DFT results

We ran mBEEF on tetragonal IrSnPb (No. 129) (periodic 1/1 multilayer) and found that its calculated energy band gap is 0.00 eV.
We ran TPSS on hexagonal LiTaO2 (No. 194) and found that its hole effective mass (harmonic mean over directions) is 0.674 m0.
When PdPtSi (P4/nmm) is calculated with MACE-MPA-0 (machine-learned potential), the modulus of rigidity (Hill average) is 27.80 GPa, the polycrystalline Young's modulus (Hill) is 79.34 GPa, the stiffness matrix element C11 is 210.0 GPa, the stiffness matrix element C12 is 163.1 GPa, the stiffness matrix element C13 is 146.0 GPa and the stiffness matrix element C33 is 317.8 GPa.
We ran r²SCAN on LaNbVSi2C (P4/mmm) (2 + 2 superlattice) and found that its mean atomic volume is 16.7 A^3/atom.
When tetragonal Mn2FeIr2CoAlGa (No. 115) (periodic 2/2 multilayer) is calculated with PET-OMat-S (machine-learned potential), the mean atomic volume is 12.8 A^3/atom.
When tetragonal MgHgS2 (No. 122) is calculated with GGA-PBEsol, the mean atomic volume is 23.9 A^3/atom.
When orthorhombic TaAlSi (No. 31) (periodic 2/2 multilayer) is calculated with GGA-PBEsol, the DOS near E_F (about ±0.4 eV) is 0.361 states/eV per atom.
When orthorhombic Sr2LiAgIn4Sn2 (No. 38) (periodic 1/1 multilayer) is calculated with vdW-DF-cx, the calculated energy band gap is 0.00 eV.
We ran PET-MAD-S 1.6 (machine-learned potential) on trigonal BaGaSnH (No. 156) and found that its formation energy from the elements is -0.63 eV atom⁻¹.
We ran HSE on CsRhS2 (R-3m) and found that its mean atomic volume is 22.2 A^3/atom.
We ran r²SCAN on orthorhombic TaNi3AlGa (No. 47) (periodic 1/1 multilayer) and found that its formation energy from the elements is -0.43 eV atom⁻¹.
We ran GGA-PBEsol on tetragonal LaAg2AlIn (No. 123) (periodic 2/2 multilayer) and found that its formation energy from the elements is -0.33 eV atom⁻¹.
We ran r²SCAN on rhombohedral Mg4PdPtCu6 (No. 166) (periodic 2/2 multilayer) and found that its formation energy from the elements is -0.33 eV atom⁻¹.
We ran HSE on tetragonal Ta6AgAu (No. 123) (periodic 1/1 multilayer) and found that its calculated energy band gap is 0.00 eV.
We ran HSE on monoclinic TiSnO4 (No. 13) (periodic 1/1 multilayer) and found that its calculated energy band gap is 4.33 eV.
We ran DFT-LDA on trigonal Mg2Pt2AlGa (No. 164) (periodic 2/2 multilayer) (remark: doubtful: it includes the strain energy of another functional's geometry) and found that its formation energy from the elements is -0.76 eV atom⁻¹.
We ran HSE06+BSE on LuHBr2 (P63/mmc) (remark: doubtful) and found that its binding energy of the lowest Q = 0 exciton is 0.485 eV and its index of refraction at 589 nm (excitons included) is 2.264.
When SrIr2B2 (Fddd) is calculated with OFR2, the DOS near E_F (about ±0.4 eV) is 0.193 states/eV per atom.
We ran mBEEF on rhombohedral NbSeS (No. 160) (periodic 1/1 multilayer) and found that its DOS near E_F (about ±0.4 eV) is 0.533 states/eV per atom.
We ran r²SCAN on CuAuAgIn (P21/m) (2 + 2 superlattice) (remark: doubtful: it includes the strain energy of another functional's geometry) and found that its formation energy from the elements is -0.04 eV atom⁻¹.
We ran PET-OMAD-S (machine-learned potential) on tetragonal La2Rh2B2CN (No. 99) (periodic 1/1 multilayer) and found that its mean atomic volume is 14.0 A^3/atom.
When tetragonal MnPd4Ni3 (No. 139) is calculated with r²SCAN, the magnetic moment is 0.96 μB per atom.
We ran r²SCAN on tetragonal Y4Zn2MgAl (No. 123) (periodic 2/2 multilayer) and found that its crystal density is 4.635 g/cm³, its average nearest-neighbor distance ⟨d_NN⟩ is 3.112 angstrom, its unit cell dimension a is 3.584 angstrom, its c is 29.98 angstrom, its average nearest-neighbor distance around Al (CN = 8) is 3.133 angstrom and its average nearest-neighbor distance around Mg (CN = 8) is 3.338 angstrom.
We ran MS-B86bl on trigonal FrKAg2Te2 (No. 164) and found that its formation energy from the elements is -0.66 eV atom⁻¹.
When orthorhombic Ni2Pd2Si (No. 65) (periodic 1/1 multilayer) is calculated with RPA@r²SCAN, the formation energy from the elements is -0.22 eV atom⁻¹.
We ran MS-B86bl on tetragonal Zr8Cu2AsP (No. 83) (periodic 2/2 multilayer) (remark: doubtful: it includes the strain energy of another functional's geometry) and found that its formation energy from the elements is -0.57 eV atom⁻¹.
We ran GGA-PBEsol on tetragonal UCo2Ni2Sn (No. 115) (periodic 2/2 multilayer) and found that its calculated energy band gap is 0.00 eV.
When W2RhAg (P4/mmm) is calculated with PET-MAD-S 1.6 (machine-learned potential), the mean atomic volume is 15.3 A^3/atom.
When trigonal CsRbAgCuTe2 (No. 156) (periodic 1/1 multilayer) is calculated with HSE, the calculated energy band gap is 1.29 eV.
We ran SOGGA on orthorhombic Co2CuAl3 (No. 65) (remark: doubtful: it includes the strain energy of another functional's geometry) and found that its formation energy from the elements is -0.47 eV atom⁻¹.
We ran WC on CrB-type vanadium monoboride (No. 63) and found that its DOS near E_F (about ±0.4 eV) is 0.326 states/eV per atom.
When rhombohedral VIrNiSi3 (No. 160) is calculated with r²SCAN+rVV10, the calculated energy band gap is 0.27 eV.